Simulation summary

gaseous Zr(MeCp)Me, name: methyl(methylcyclopentadienyl)zirconium by ωB97M-V without VV10//ωB97X-D3(BJ) → dipole moment 2.15 D
neutral Zr atom interacting with a neutral Cd atom in vacuum, lowest electronic state found, positive when Cd carries the partial positive charge by scalar-relativistic r²SCAN → dipole moment (0.7 Å apart) -4.66 D, dipole moment (0.8 Å apart) -4.01 D, dipole moment (0.9 Å apart) -4.29 D, dipole moment (1 Å apart) -4.84 D, dipole moment (1.1 Å apart) -5.36 D, dipole moment (1.2 Å apart) -5.73 D
neutral S atom interacting with a neutral Pt atom in vacuum, lowest electronic state found, positive when Pt carries the partial positive charge by scalar-relativistic r²SCAN → dipole moment (0.3 Å apart) -5.09 D, dipole moment (0.35 Å apart) -3.23 D, dipole moment (0.4 Å apart) -2.43 D, dipole moment (0.45 Å apart) -1.95 D, dipole moment (0.5 Å apart) -1.35 D, dipole moment (0.6 Å apart) 0.19 D
gaseous TiCp2Cl, name: chlorobis(cyclopentadienyl)titanium by ωB97M-V without VV10//ωB97X-D3(BJ) → dipole moment 3.60 D
gaseous MoCl4I by ωB97X-D3(BJ) → dipole moment 0.55 D
neutral O atom interacting with a neutral S atom in vacuum, lowest electronic state found, positive when S carries the partial positive charge by scalar-relativistic r²SCAN → dipole moment (0.8 Å apart) -1.58 D, dipole moment (0.9 Å apart) -1.23 D, dipole moment (1 Å apart) -0.71 D, dipole moment (1.1 Å apart) -0.15 D, dipole moment (1.2 Å apart) 0.39 D, dipole moment (1.3 Å apart) 0.84 D
neutral Ne atom interacting with a neutral Ba atom in vacuum, lowest electronic state found, positive when Ba carries the partial positive charge by scalar-relativistic r²SCAN (remark: the basis may hold a barely bound electron too tightly) → dipole moment (0.35 Å apart) 0.65 D
gaseous ReO3F by PBE0-D3(BJ) → dipole moment 1.14 D, HOMO energy -10.20 eV, calculated HOMO-LUMO gap 7.01 eV, zero-point energy 32.5 kJ/mol, standard entropy at 298 K 310 J/(mol K), harmonic wavenumber of the strongest infrared band 1039 cm-1
gaseous InMe3(NMe3) by PBE0-D3(BJ) → dipole moment 3.73 D, HOMO energy -6.47 eV, calculated HOMO-LUMO gap 6.06 eV, zero-point energy 600.1 kJ/mol, standard entropy at 298 K 500 J/(mol K), harmonic wavenumber of the strongest infrared band 3005 cm-1
neutral V atom interacting with a neutral Y atom in vacuum, lowest electronic state found, positive when Y carries the partial positive charge by scalar-relativistic r²SCAN → dipole moment (2 Å apart) 2.26 D, dipole moment (2.2 Å apart) 0.36 D
gaseous SnH3(OtBu) by PBE0-D3(BJ) → dipole moment 1.18 D, HOMO energy -7.39 eV, calculated HOMO-LUMO gap 6.99 eV, zero-point energy 382.1 kJ/mol, standard entropy at 298 K 400 J/(mol K), harmonic wavenumber of the strongest infrared band 1932 cm-1
neutral I atom interacting with a neutral Pt atom in vacuum, lowest electronic state found, positive when Pt carries the partial positive charge by scalar-relativistic r²SCAN → dipole moment (0.9 Å apart) 5.66 D, dipole moment (1 Å apart) -1.95 D, dipole moment (1.1 Å apart) -1.73 D, dipole moment (1.2 Å apart) -0.73 D, dipole moment (1.3 Å apart) -0.20 D, dipole moment (1.4 Å apart) 0.35 D
gaseous BH2F by ωB97X-D3(BJ) → dipole moment 0.79 D
gaseous RuOI, name: iodooxoruthenium by ωB97M-V without VV10//ωB97X-D3(BJ) (remark: a ground state's spin is unsure) → dipole moment 2.79 D
gaseous Al(OAc)2, name: bis(acetato)aluminium by ωB97M-V without VV10//ωB97X-D3(BJ) → dipole moment 2.28 D
gaseous [AlFCl2]2 by PBE0-D3(BJ) → dipole moment 0.00 D, HOMO energy -9.63 eV, calculated HOMO-LUMO gap 8.40 eV, zero-point energy 35.8 kJ/mol, standard entropy at 298 K 428 J/(mol K), harmonic wavenumber of the strongest infrared band 584 cm-1